compound	symmetry	case	theory	remark	smallest-magnitude principal value of the ²⁷Al hyperfine tensor [MHz]	aluminum-27 A-tensor principal value ranked second by magnitude [MHz]	largest-magnitude principal component of A(²⁷Al) [MHz]
AlN (aluminum nitride)	-	Ti substitutional on Al, charge 0, spin 1/2, about Cs symmetry, nucleus: Al with 4 N at 1.88 to 1.90 Å, 3.03 Å from the atom with the most spin, mean of 2 alike	HSE06	the isotropic part lacks core polarization	15.1	15.8	17.9
alpha-alumina	R-3c	F substitutional on O next to a Zn substitutional on Al, charge -1, spin 1/2, about C1 symmetry, nucleus: Al with 6 O at 1.85 to 1.98 Å, 4.71 Å from the atom with the most spin	HSE06	this charge is never the stable one; the isotropic part lacks core polarization	42.1	42.2	47.0